crystal  symmetry  system  method  result
NaP2BiSe6  P21  -  GGA-PBE  volume 26.9 Å³ per atom
orthorhombic AuSi2N3  Cmc2_1  +2.4% biaxial strain parallel to (100), zero out-of-plane strain  rSCAN  calculated band gap 1.83 eV
orthorhombic hafnium silicate  Cmmm  -3% biaxial strain parallel to (001), zero out-of-plane strain  GGA-PBE  energy relative to the unstrained cell 35.76 meV/atom; mean in-plane stress, positive in tension -19.34 GPa
SnO  -  sheet, -1% uniaxial strain along a shortest lattice vector  SevenNet-l3i5 (machine-learned potential)  energy relative to the unstrained cell 0.068 meV/atom; uniaxial stress, positive in tension -0.059 N/m